hexagonal close-packed technetium by PBEsol → density of states within about 0.2 eV of the Fermi level 1.007 states/eV per atom, mean Fermi velocity 5.339 10⁵ m/s, melting point 2488 K; vs experiment: melting point = 2127 °C
MnP-type cobalt arsenide by r2SCAN → density of states within about 0.2 eV of the Fermi level 0.606 states/eV per atom, shear modulus (Hill average) 90.88 GPa, Young's modulus (Hill average) 231.5 GPa, Poisson's ratio (Hill average) 0.274, longitudinal speed of sound in a polycrystal 5.862 km/s, transverse speed of sound in a polycrystal 3.272 km/s
NiMo3Ti2 (P3m1, no. 156), under an applied pressure of 10 GPa by revPBE → density of states within about 0.2 eV of the Fermi level 1.096 states/eV per atom
Pd2GeSi (P21/m) by r2SCAN → density of states within about 0.2 eV of the Fermi level 0.271 states/eV per atom